Simulation summary

gas-phase ion-pair formation e⁻ + SiCpMe → SiCp⁺ + CH3⁻ + e⁻
functional: CCSD(T)//ωB97X-D3(BJ)
remark: not checked against measurements
0 K thermochemical limit for the reaction: 7.85 eV

coordination change in water from six-coordinate octahedral [SnF(OH)3(H2O)2] to five-coordinate trigonal bipyramidal [SnF(OH)3(H2O)] (both in the singlet state), water in the balanced reaction taken as liquid
functional: PBE0-D3(BJ)/SMD//B3LYP-D4 with no outer waters
remark: not checked against measurements
standard Gibbs energy difference (products − reactants) at 25 °C: 8.3 kJ mol⁻¹

bare amorphous InGaZnO4, O atom (bonded to H and C, and to Zn of the surface; donating an H bond to O) of intact adsorbed iPrOH, coverage 0.86 per nm²
functional: r2SCAN on r2SCAN+rVV10 geometries
remark: one small patch, and a learned potential made the glass
O Bader charge (ground state): -1.24 e
final-state Bader charge of O, including the core-hole charge: -0.76 e
screening electrons gained by the adsorbate with the core hole (Bader count, which overstates charge transfer): 0.22

Al7BN8 in Cm, no. 8, Ti-on-Al substitution, atomically ordered alloy, substitution at the 4b Wyckoff site, 4 neighbouring N atoms, average site–N distance 1.90 Å
functional: DD-RSH-CAM
remark: less sure for a partly filled d or f shell; this method missed its lab check
E(0/+) - E_VBM: 3.51 eV
E_CBM - E(0/+): 2.40 eV
E(-/0) - E_VBM: 4.98 eV
E_CBM - E(-/0): 0.93 eV

ferroelectric t-PbTiO3(001) (P4mm) between (001)-oriented copper plates with no voltage across them, 17 cation planes thick, ending in PbO, fcc Cu strained to fit the film, abrupt single-domain model
functional: LDA on r2SCAN+rVV10 geometries
remark: the same calculation in HSE06 missed its lab check; the electrode is strained by up to 8.7%; a band edge is near the Fermi level in r2SCAN+rVV10, so carriers may spill into the film
Schottky barrier for electrons Φ_Bn (P away from the contact): 1.11 eV
electron barrier height for polarization directed toward the interface: 0.06 eV
depth of the valence-band maximum below the electrode Fermi level (P away from the interface): 0.49 eV
hole barrier height for polarization directed toward the interface: 1.54 eV

hydroxylated m-HfO2(001) with 7.6 bridging OH groups per nm², reaction O-H* + O-HfCl3* → (O)2HfCl2* + HCl (later ligand exchange; following O-H* + HfCl4 → O-HfCl3* + HCl; the grafted Hf is bonded to two O and one OH of the surface; one surface proton has also moved), surface supercell of 1.06 nm²
functional: rev-vdW-DF2//r2SCAN+rVV10
remark: not checked against measurements; may be largely strain
overall reaction energy, products separated: 1.62 eV
E_rxn, adsorbed final state, no desorption: 1.23 eV
energy required to desorb the gaseous product: 0.40 eV

the reaction CHCHCHCCH* → CHCHCHC* + CH* on Ni/Si-terminated NiSi(010) (axes b < a < c)
functional: r2SCAN+rVV10//rev-vdW-DF2
remark: the same calculation in rev-vdW-DF2 missed its lab check; the surface itself rearranges
activation energy from the adsorbed reactant: 1.47 eV

Si(100)-(2×1) with two H atoms per dimer, one at each end, Cl atom (in Cl2Si; bonded to Si; one of 2 alike) of reacted SiCl2 (inserted into a surface Si-Si bond), adsorbed at an areal density of 0.85/nm²
functional: r2SCAN ΔSCF on r2SCAN+rVV10 geometries
remark: its lab check passed, but had no case like this; other products may be lower
Cl 2p3/2 core-level binding energy (CLBE, from the surface's pre-adsorption vacuum level, aligned to one measured peak): 203.92 eV

non-crystalline In–Ga–Zn oxide with [In]:[Ga]:[Zn] = 1:3:6, O atom (bonded to 1 Ga and 3 Zn; 2.47 Å from the defect) at interstitial H (charge -1; as a hydroxyl; nearest metals Zn at 2.3 Å, Zn at 2.4 Å, Ga at 2.4 Å, Zn at 2.7 Å and Zn at 2.9 Å)
functional: r²SCAN
remark: not checked against measurements; a learned potential made the glass; metals trap two of the electrons, and in HSE06 such forms are almost never as stable as charge +1; without the cell's charged background, about 0.2 eV higher per unit of positive charge; with the core hole its sign may differ
initial-state chemical shift of the O 1s binding energy from its mean in the defect-free film: -0.07 eV
ΔE_B(O 1s, initial state) with respect to the same site in the defect-free cell: 0.01 eV

aluminum vacancy on the aluminum-terminated (001) face of Al8Mo3 (C2/m), ideally truncated crystal, lowest-energy surface termination, cell angle beta of 101 degrees
functional: PBEsol
remark: the same calculation in r2SCAN missed its lab check on pure metals' adatoms; uses lower magnetic states in which it wasn't relaxed
activation energy for migration along [0-10]: 1.11 eV
sum of formation and migration energies for diffusion along [0-10], stoichiometric composition at 300 °C: 1.54 eV
migration energy E_m for motion across [0-10]: 1.11 eV
Q_⊥ (E_f + E_m) for diffusion perpendicular to [0-10], stoichiometric crystal at 300 °C: 1.54 eV

M-phase (P21/c) ZrO2 (-101) film with 8 layers of metal ions and vacuum on both sides, -3% in-plane biaxial strain, unpassivated
functional: r2SCAN+rVV10
remark: not checked against measurements
avg. cation Bader charge, cation layer no. 1 from surface, avg. of both faces: 2.61 e
avg. cation Bader charge, cation layer no. 2 from surface, avg. of both faces: 2.67 e
avg. cation Bader charge, cation layer no. 3 from surface, avg. of both faces: 2.67 e
avg. cation Bader charge, cation layer no. 4 from surface, avg. of both faces: 2.67 e

H atom transfer from adsorbed CH3N to the Al-terminated Al3Ta(110) surface, leaving CH2N*
functional: rev-vdW-DF2
remark: not checked against measurements
reaction energy for separately adsorbed reactants and products: 1.03 eV

ordered Hf0.5Zr0.5O2 in Pc, no. 7, Zr vacancy, polar orthorhombic phase, Hf and Zr in alternate (001) planes, charge -3, spin 1/2, about C1 symmetry, nucleus: O with 1 Hf at 2.12 Å, 1 Zr at 2.13 Å and 1 O at 2.20 Å, with the most spin
functional: PBEsol on HSE06 geometries
remark: this charge is never the stable one
a_iso(¹⁷O): -25.7 MHz
anisotropic ¹⁷O hyperfine coupling constant b (A∥ = a + 2b): -102 MHz
e²qQ/h for ¹⁷O: -10.6 MHz
atomic spin population (Voronoi partitioning): 0.679 electrons

aqueous [Ti(C6H11NO4)(OH)2], distorted octahedral, singlet, ligand bound by 1 alcohol O, 1 alcohol OH, 1 amine N and 1 carboxyl O, protonated at coordinated alcohol O; ligand, in any protonation state: bicinate
functional: ωB97M-V/SMD//B3LYP-D4 with no outer waters
Wiberg bond order from Ti to the ligand's alcohol O: 0.95
Ti–O(carboxyl) Wiberg bond index: 0.49
Wiberg bond order from Ti to the ligand's alcohol OH: 0.23
Ti–N(amine) Wiberg bond index: 0.31
smallest Wiberg bond order among the Ti–OH bonds: 0.93
largest Wiberg index between titanium and any coordinated OH⁻: 0.95

melt-quenched TiN thin film on CsCl-type RhAl(110), layer loading 44 atoms per square nanometre, mean of 2 model structures, 100 Å² cell in plane
functional: r2SCAN + Boltzmann transport
remark: this method missed its lab check on pure metals; a learned potential made the layer; so thin a layer can crystallize, which makes the result depend on the cell; a wider cell would probably scatter more
1 - p (0 for a specular surface): 0.498
resistivity size-effect coefficient per surface, Δρ × t, thick-film limit, average over current directions: 14.08 μΩ cm nm
(ρ_film − ρ_0)·t/2 for a thick film with two identical surfaces, j ∥ [001]: 16.27 μΩ cm nm
(ρ_film − ρ_0)·t/2 for a thick film with two identical surfaces, j ∥ [1-10]: 11.97 μΩ cm nm

GeSi3 in P-4m2, Ni on Si's site, an ordered alloy, on the 1c site with 4 Si neighbours at a mean 2.36 Å
functional: HSE06
remark: this method missed its lab check on levels
FWHM at 300 K of the luminescence from electron capture by a centre of charge 0: 0.20 eV

amorphous Al2O3 with a surface OH density of 7.2 nm⁻², surface O atom (bonded to H and 2 Al; donating an H bond to O; 2.5 Å below the adsorbate-free surface's top heavy atom) beside intact adsorbed InCl3, adsorbed at an areal density of 0.90/nm²
functional: HSE06 ΔSCF on r2SCAN+rVV10 geometries
remark: its lab check passed, but had no case like this; one small patch, and a learned potential made the glass; the surface is metastable, as it has a lower form; a bond of the surface opens
O 1s core-level binding energy (CLBE, from the surface's pre-adsorption vacuum level, aligned to one measured peak): 537.89 eV
O 1s BE shift from the substrate signal: 1.90 eV

added Cu atom in a-SiN:H (H content 20 at.%), charge state q = 0, lowest-energy site per supercell, averaged over supercells
functional: r²SCAN
remark: the glass is a bond-switching model; the guest binds to a flaw of the glass in some cells
electrons lost by Cu according to Bader charge analysis: 0.44 e
total magnetization: 1 μ_B

5-layer stack of MoS2 in AbA BcB CaC AcA CaC stacking, sites labeled bottom to top, uppercase for anions and lowercase for cations
functional: rev-vdW-DF2
remark: not checked against measurements
in-plane lattice parameter a constrained to the monolayer value: 3.163 angstrom
interlayer binding energy per unit area per interface: 22.72 meV/Å²
potential step ΔV (upper minus lower vacuum): -126.3 mV
2D polarization P_z (+z upward, normal to the layers): -1.118 pC/m

amorphous In-Ga oxide (In:Ga = 1:2), In atom (neighbours O at 2.13, 2.17, 2.18, 2.26, 2.26 and 2.38 Å; nearest metal Ga at 3.31 Å; 4.84 Å from the defect) at an O vacancy holding one H (charge 0; as H on metal; the missing O was bonded to 1 In and 2 Ga; nearest metals Ga at 1.6 Å, Ga at 1.7 Å, In at 2.9 Å, Ga at 3.1 Å and Ga at 3.2 Å)
functional: HSE06 on r2SCAN geometries
remark: not checked against measurements; a learned potential made the glass; this method's Ga and In couplings were 30 to 70% too small in two measured radicals; the isotropic part lacks core polarization; this form is never the stable one in HSE06
A_iso(¹¹⁵In): 86.0 MHz
smallest-magnitude principal value of the ¹¹⁵In hyperfine tensor: 83.0 MHz
¹¹⁵In hyperfine coupling tensor principal component (intermediate in magnitude): 83.0 MHz
principal value of A(¹¹⁵In) with the largest magnitude: 92.0 MHz

non-crystalline In–Ga–Zn oxide with [In]:[Ga]:[Zn] = 4:2:3, O atom (bonded to 2 In and 2 Ga; 3.22 Å from the defect) at an O vacancy (charge 0; the missing O was bonded to 2 In and 1 Ga; nearest metals Ga at 1.4 Å, In at 1.8 Å, In at 2.3 Å, Zn at 2.7 Å and Zn at 3.4 Å)
functional: r²SCAN
remark: such values missed their lab check; a learned potential made the glass
¹⁷O quadrupolar coupling constant C_Q: 4.37 MHz
asymmetry parameter η of the electric field gradient tensor: 0.64

two-atom system of uncharged N and Sr in free space, head-on impact, CM-frame energies, lowest electronic state obtained
functional: scalar-relativistic MP2
remark: not checked against measurements
apsis of the collision at 1 eV: 1.599 angstrom
apsis of the collision at 3 eV: 1.479 angstrom
apsis of the collision at 10 eV: 1.276 angstrom
apsis of the collision at 100 eV: 0.837 angstrom
apsis of the collision at 300 eV: 0.625 angstrom
apsis of the collision at 1000 eV: 0.4112 angstrom

two-atom system of uncharged V and Y in free space, lowest electronic state found, positive when Y carries the partial positive charge
functional: scalar-relativistic r2SCAN
dipole moment at a separation of 0.25 Å: 1.07 D
dipole moment at a separation of 0.3 Å: 1.55 D
dipole moment at a separation of 0.35 Å: 1.42 D
dipole moment at a separation of 0.4 Å: 1.32 D
dipole moment at a separation of 0.45 Å: 0.02 D
dipole moment at a separation of 0.5 Å: 1.98 D

AlCl3 adsorbed at the a-Si3N4 surface with 4.3 nm⁻² F and 4.3 nm⁻² NH, intact molecule, surface coverage 0.86 nm^-2
functional: ωB97M-V//r2SCAN+rVV10
remark: not checked against measurements; one small patch, and a learned potential made the glass; the surface is metastable, as it has a lower form
E_ads (vs. ½ Al2Cl6): -1.08 eV

perovskite SrTiO3 with 4 Ba for Sr in 8 formula units, one quasi-random cell, (111) film at +2% biaxial strain, space group Cc, pseudocubic axes a ≤ b ≤ c, single domain at 0 K and fixed strain
functional: LDA
remark: the same calculation in r2SCAN+rVV10 missed its lab check; for one orientation of the dopants; the cell is polar, so this may be a frozen ferroelectric's response; omits the quantum motion that keeps real SrTiO3 non-polar
min. principal dielectric constant (static): 50.8
median eigenvalue of the static permittivity tensor ε_s: 79.2
static dielectric constant κ along the highest-permittivity principal axis: 144

C atom adsorbed on Ru(0001) at a N precoverage of 5.9 nm⁻², A = 1.02 nm²
functional: rev-vdW-DF2
q_ads (Bader): -0.54 e
change in work function due to adsorption: 0.11 eV
ω_max of the adsorbate (harmonic): 628 cm^-1

electron-induced dipolar dissociation of gaseous Bi(NH2)2 into Bi(NH2)⁺ and NH2⁻
functional: r2SCAN-D4//ωB97X-D3(BJ)
remark: not checked against measurements
0 K thermochemical limit for the reaction: 8.72 eV

removal of one hydrogen atom from an isolated TaH2Cl2 molecule to leave TaHCl2
functional: ωB97M-V//ωB97X-D3(BJ)
remark: not checked against measurements
bond dissociation energy D_0: 3.01 eV

interstitial Ru in phosphosilicate glass, one P to every eight Si, charge state +1, E_F at midgap, averaged over the lowest-energy site of each cell
functional: PBEsol on r2SCAN geometries
remark: not checked against measurements; the glass is a bond-switching model
solution energy with bulk ruthenium as the reference state: 5.62 eV
insertion energy relative to an isolated Ru atom: -2.15 eV

R3m-structured InGaZnO4 with 4.9×10²⁰ Hf atoms per cubic centimeter in place of 4% of its Ga atoms, layered Ga/Zn ordering, periodically repeated neutral impurities, r2SCAN lattice of the pure host crystal, spin-orbit coupling not included
functional: TASK on r2SCAN geometries
remark: not checked against measurements
energy shift of the top of the valence band on doping, with the cores of the host atoms lined up: -0.020 eV
unfolded weight at the valence band edge E_v: 97 %
Hf contribution to the valence band maximum: 0.0 %
change in CBM energy due to doping, with the host atom cores as reference: -0.005 eV
fraction of spectral weight preserved at the conduction band edge: 99 %
atom-projected weight of Hf at the conduction band edge E_C: 0.4 %

polar orthorhombic (Pca21) HfO2 with Ca on 3.12% of the cation sites and compensating vacancies on 1.56% of the O sites, stress-free, one quasi-random Hf31CaO63 cell, single domain, axis 1 the long one and 3 along the polarization as counted from fluorite
functional: LDA
remark: not checked against measurements
second-order elastic constant C44: 91 GPa
second-order elastic constant C55: 93 GPa
second-order elastic constant C66: 130 GPa

α-quartz SiO2 in P3221, Ir on Si's site, in the growth that favours it most, with chemical potentials relative to the elements of -0.66 eV for Ir and -6.86 eV for Si
functional: r2SCAN with HSE06 band edges
remark: not converged with the cell's size; not checked against measurements
formation energy at the VBM for charge state +1: 1.61 eV
formation energy at the VBM for charge state 0: 4.07 eV
formation energy at the VBM for charge state -1: 8.53 eV
formation energy with the Fermi level at midgap: 4.07 eV